amorphous SiO2 with 4.1 OH per nm², band of the C-H stretch of CH2 bonded to C and N (the higher in wavenumber of 2 such; one mode per cell) at the reacting site after the step O-H* + O-Hf(NEtMe)3* → (O)2Hf(NEtMe)2* + HNEtMe (earlier: Hf(NEtMe)4 binds at O-H and loses NEtMe as HNEtMe), 1.5 nm² cell | r2SCAN+rVV10 (remark: one small patch, and a learned potential made the glass; the product may have lower forms) | bond length averaged over the stretching bonds: 1.095 Å | Cartesian interatomic force constant along the bond: 29.1 eV/Å²
H-passivated Si(001)-2×1, band of the Ge-H stretch of GeH2 bonded to two Si (the lower in wavenumber of 2 such; one mode per cell) at the reacting site before the step H* + H* → H2(g) (with both atoms from the first of two neighbouring top atoms that aren't dimerised (SiH-H and GeH-H); each site atom also has an outer H), 2.4 nm² cell | r2SCAN+rVV10 | bond length averaged over the stretching bonds: 1.538 Å | Cartesian interatomic force constant along the bond: 14.9 eV/Å²
(0001) face of beta-Si3N4 carrying 6.0 NH2 sites and 6.0 NH sites per nm², band of the N-H stretch of hydrogen-bonded NH2 bonded to two Si (the higher in wavenumber of 2 such; one mode per cell) at the reacting site after the step N-H* + MoCl5 → N-MoCl4* + HCl, 1.5 nm² cell | r2SCAN+rVV10 (remark: the product may have lower forms) | bond length averaged over the stretching bonds: 1.033 Å | Cartesian interatomic force constant along the bond: 32.9 eV/Å² | H-bond length d(H···N): 1.91 Å
Ge(111), with one H on each top Ge atom, band of the Ge-H stretch of GeH bonded to three Ge (one mode per cell) at the reacting site before the step Ge-H* + HfCl4 → Ge-HfCl3* + HCl, 1.2 nm² cell | r2SCAN+rVV10 | bond length averaged over the stretching bonds: 1.545 Å | Cartesian interatomic force constant along the bond: 14.8 eV/Å²
hydroxylated (0001) surface of α-Al2O3 at a bridging OH coverage of 15.3 nm⁻², band of the O-H stretch of hydrogen-bonded OH bonded to two Al (one mode per cell) at the reacting site after the step O-MoF5* + H2O → O-MoF4(OH)* + HF (earlier: MoF6 binds at O-H and loses F as HF), 1.4 nm² cell | rev-vdW-DF2 (remark: the product may have lower forms) | bond length averaged over the stretching bonds: 0.973 Å
hydroxylated monoclinic HfO2(-111) with terminal and bridging OH densities of 2.3 and 2.3 nm⁻² respectively, band of the antisymmetric Hf-O stretch of O bonded to three Hf (mixed with the antisymmetric Hf-O stretch of O bonded to two Hf; skeletal bend at Hf bonded to seven O; one mode per cell) at the reacting site before the step (O)2HfCl2* + H2O → (O)2HfCl(OH)* + HCl (earlier: HfCl4 binds at O-H and loses Cl as HCl, then the grafted group loses Cl as HCl to another O-H), 1.3 nm² cell | r2SCAN+rVV10 | bond length averaged over the stretching bonds: 2.046 Å | Cartesian interatomic force constant along the bond: 8.8 eV/Å²